Q: What does r2SCAN+rVV10 give for monoclinic Ba2SnBiP (P21/m)?
A: The occupied Bi 6s band center relative to the Fermi level is -10.88 eV, the number of electrons in occupied 6p states per Bi atom is 4.0, the occupied Bi 6p band center relative to the Fermi level is -2.06 eV, the number of electrons in occupied 3p states per P atom is 4.6 and the occupied P 3p band center relative to the Fermi level is -2.12 eV.

Task: estimate the r2SCAN+rVV10 result for monoclinic C16H11NOS (Cc).
Answer: electric field gradient Vzz at O -17.5 ×10²¹ V/m², oxygen electric field gradient (EFG) asymmetry parameter 0.33, size of the O NMR quadrupolar coupling CQ 10.8 MHz, highest nuclear quadrupole resonance frequency of oxygen 3.18 MHz, electric field gradient Vzz at N -9.16 ×10²¹ V/m² and nitrogen electric field gradient (EFG) asymmetry parameter 0.03